We ran r²SCAN with HSE06 band edges on a missing zinc atom (V_Zn) in chalcopyrite ZnSnP₂ (remark: further charges may be stable) and found that its double donor level (2+/1+) above Ev is 0.21 eV, its double donor level (2+/1+) below Ec is 1.46 eV, its donor level (1+/0) above Ev is 0.52 eV, its donor level (1+/0) below Ec is 1.15 eV, its transition level (0/2-) above Ev is 0.67 eV and its transition level (0/2-) below Ec is 1.01 eV. When the Bi₂MnTe₄(0001) surface (#166) (terminated by Te over Bi) is calculated with r²SCAN+rVV10, the cleavage energy per unit area is 19.3 meV/Å^2 and the azimuthally averaged tensile surface stress is 0.1 N/m.